Simulation summary

[r²SCAN] Mn2PtZn [F-43m]: Pt magnetic moment = 0.10 μ_B
[r2SCAN+rVV10] Tl2NpCl4F2 [C2/m]: Np magnetic moment = 2.50 μ_B
[r²SCAN] YCoSb [Pnma]: Y magnetic moment = -0.12 μ_B, Co magnetic moment = 1.33 μ_B, Sb magnetic moment = 0.04 μ_B
[r2SCAN+rVV10] NaMn2Te4 [R-3m]: Mn magnetic moment = 3.95 μ_B
[r2SCAN+rVV10] Am3SbTe2 [Immm]: Sb magnetic moment = -0.20 μ_B, Te magnetic moment = -0.12 μ_B
[r²SCAN] V8Mn2Co [C2/m]: Mn magnetic moment = 0.18 μ_B, Co magnetic moment = 1.13 μ_B
[r²SCAN] CdMnCrS4 [Imma]: Mn magnetic moment = 3.85 μ_B, Cr magnetic moment = 2.78 μ_B
[r2SCAN+U] Na4LiVCl8 [Cmmm]: V magnetic moment = 1.77 μ_B
[r²SCAN] Nb2Mn5AlB2 [P4/mbm]: Nb magnetic moment = -0.55 μ_B, Al magnetic moment = -0.05 μ_B, B magnetic moment = -0.14 μ_B
[r2SCAN+U+rVV10] Rb3PbCr2Cl9 [C2]: Cr magnetic moment = 3.44 μ_B
[r²SCAN] Y5Pd2Al [I4/mcm]: Al magnetic moment = 0.05 μ_B
[r²SCAN] Fe4Rh3Pd [P4/mmm]: Fe magnetic moment = 3.39 μ_B, Pd magnetic moment = 0.31 μ_B
[r²SCAN] Ti2TaCo [P4/mmm]: Ti magnetic moment = -0.12 μ_B, Ta magnetic moment = -0.04 μ_B, Co magnetic moment = 1.33 μ_B
[r²SCAN] Ti5Mn4Co [P4/mmm]: Co magnetic moment = -1.07 μ_B
[r2SCAN+U] Pu7GeBr12 [R-3]: Ge magnetic moment = -0.18 μ_B
[r²SCAN] Sc2CoPt [P4/mmm]: Sc magnetic moment = -0.18 μ_B, Co magnetic moment = 1.42 μ_B, Pt magnetic moment = 0.05 μ_B
[r²SCAN] Y2Co3Al [R-3m]: Y magnetic moment = -0.21 μ_B, Co magnetic moment = 1.72 μ_B
[r²SCAN] HfMo3Fe8 [P3m1]: Hf magnetic moment = -0.28 μ_B
[r2SCAN+U] Y3FeO6 [Cmc21]: Fe magnetic moment = 3.73 μ_B
[r²SCAN] Ti2Zn2Al [Cmmm]: Ti magnetic moment = 0.68 μ_B
[r2SCAN+U] RbUPuO6 [C2/m]: Pu magnetic moment = 2.76 μ_B
[r²SCAN] CoNi2Cu [R3m]: Co magnetic moment = 2.00 μ_B
[r2SCAN+rVV10] BaScBi [I4/mmm]: Ba magnetic moment = 0.07 μ_B, Sc magnetic moment = 0.52 μ_B, Bi magnetic moment = -0.03 μ_B
[r2SCAN+U+rVV10] (NH4)2VOF4 [Pna21]: V magnetic moment = 0.73 μ_B, O magnetic moment = -0.11 μ_B
[r2SCAN+U] Na2FeSnF6 [P1]: Fe magnetic moment = 3.47 μ_B
[r2SCAN+U] Mg3Cr3O8 [R-3m]: Cr magnetic moment = 2.25 μ_B
[r2SCAN+U] NiInO3 [R3c]: Ni magnetic moment = 1.21 μ_B, O magnetic moment = -0.09 μ_B
[r2SCAN+U] Li2SrVCl6 [R3]: V magnetic moment = 2.52 μ_B
[r2SCAN+U] Rb2KPuF6 [P21/c]: Pu magnetic moment = 4.37 μ_B
[r²SCAN] MnCr2Se2S2 [F-43m]: Cr magnetic moment = 2.87 μ_B, Se magnetic moment = -0.10 μ_B, S magnetic moment = -0.07 μ_B
[r2SCAN+U] Tutton salt K2Co(SeO4)2·6H2O: Co magnetic moment = 2.63 μ_B
[r²SCAN] TiVAl6 [P4/mmm]: Ti magnetic moment = 0.12 μ_B, V magnetic moment = 1.81 μ_B